Computed values

formula & system & method & remark & result \\
\hline
Mo(110)-(2×1) with 0.5 ML of O in threefold hollow sites & C atom (in C6H6, which has no bond to the surface; bonded to H and 2 C; one of 6 alike) of reacted Mo(C6H6)2 (split into C6H6Mo (on Mo and O) and C6H6 (with no bond to the surface)), 0.89 nm⁻² coverage & r2SCAN on r2SCAN+rVV10 geometries & other products may be lower & ground-state partial charge on C from Bader analysis -0.12 e; initial-state C 1s CLS range over like atoms (max − min) 0.07 eV \\
bare α-Al2O3(0001) & C atom (in C2H5Zn; bonded to 3 H and C) of reacted ZnEt2 (split into C2H5Zn (on O) and C2H5 (on Al)), coverage 0.73 per nm² & r2SCAN on r2SCAN+rVV10 geometries & other products may be lower & ground-state partial charge on C from Bader analysis -0.14 e; final-state partial charge on C from Bader analysis, including the charge of the core hole -1.16 e; extra electrons in the adsorbate's Bader volumes with the core hole relative to the ground state (overestimate of charge transfer) 0.15 \\